First-principles data

With LAK ΔSCF on r2SCAN geometries, we obtain for an O atom (of a hydroxyl; neighbours Ga at 1.93 Å (which has 4 O), In at 2.35 Å (6 O); H at 0.975 Å; 0.97 Å from the defect) at interstitial H (charge +1; as a hydroxyl; nearest metals Ga at 2.4 Å, In at 2.6 Å, In at 2.8 Å, Zn at 2.9 Å and Ga at 3.1 Å) in amorphous InGaZnO4 (cooled at 270 K/ps) (remark: a learned potential made the glass; without the cell's charged background, about 0.2 eV higher per unit of positive charge) an O 1s binding energy relative to the average for oxygen in the defect-free film of 2.13 eV.